crystal; symmetry; theory; remark; total magnetic moment per atom [Bohr magnetons per atom]
tetragonal In3 Sc1; No. 139; DFT-r2SCAN; -; 0.0
tetragonal Ge1 O4 Sn1; No. 113; r²SCANh; -; 0.0
ThNi5P2; Immm; DFT-r2SCAN; -; 0.0
orthorhombic Cr1 Rb2 Se3; No. 63; DFT-r2SCAN; -; 0.3
CsCl-type IrAl; -; DFT-r2SCAN; -; 0.0
BaMnGeS4; Fdd2; r²SCAN+rVV10; -; 0.0
orthorhombic Co3 Ga2 Mn3; No. 47; DFT-r2SCAN; the magnetic order is undecided; 1.9
CaMoB3; P21/m; DFT-r2SCAN; -; 0.0
monoclinic Ba1 Cr1 F7 Mg1; No. 14; r²SCAN+U; the magnetic order is undecided; 0.3
rock-salt LaSb; Fm-3m; r²SCAN+rVV10; -; 0.0
tetragonal Ge1 Li1 Sc1; No. 129; DFT-r2SCAN; -; 0.0
tetragonal S3 Se1 Zn4; No. 121; DFT-r2SCAN; -; 0.0
triclinic Ca1 Nb1 O4; No. 2; DFT-r2SCAN; -; 0.0
orthorhombic Ba1 Cu3 O4; No. 65; DFT-r2SCAN; the magnetic order is undecided; 0.1
Ti4In2C; I41/amd; DFT-r2SCAN; -; 0.2
orthorhombic As1 Nb1 Ti1; No. 62; DFT-r2SCAN; -; 0.0
La6TaO12; R-3; DFT-r2SCAN; -; 0.1
triclinic Ag4 Hg3 Se9 Sn2; No. 1; r²SCAN+rVV10; -; 0.0
rhombohedral Cr3 Fe2 Mg1 O8; No. 160; r²SCAN+U; -; 0.0
cubic As; No. 199; r²SCAN+rVV10; -; 0.0
monoclinic Ca1 O5 Si1 V1; No. 14; r²SCAN+U; -; 0.0
HfFe4Al8; I4/mmm; DFT-r2SCAN; -; 0.5
tetragonal Ge3 Ni2 Sc1; No. 139; DFT-PBEsol; -; 0.0
trigonal Ba5 O9 Pt2; No. 150; DFT-HSE06; -; 0.0